Simulation summary

hexagonal HfMoN2 in #187, neutral missing Mo atom, 32-atom supercell, elemental reference states | r²SCAN | formation enthalpy: -0.34 eV
Mn2CoO3 in Immm, (001) surface, 8.9 Å film | PBEsol | density of states N(E) averaged over approximately E_F ± 0.2 eV: 0.793 states/eV per atom | spin polarisation in the vicinity of the Fermi level: -11.69 % | maximum atom-resolved spin moment: 3.773 Bohr magnetons
monoclinic Te5Se in #5, Cl-for-Se substitution, substituted fraction x = 1/6 | r²SCAN | cell parameter a: 14.07 Å | unit-cell edge length b: 4.551 Å | lattice parameter c: 7.862 Å | average nearest-neighbor distance at the 2-coordinate dopant site: 2.822 Å | relative change in volume per atom: -1.401 %
2H-tungsten ditelluride, ultrathin sheet, 2-layer-thick film | LDA | cleavage energy: 0.24 J/m2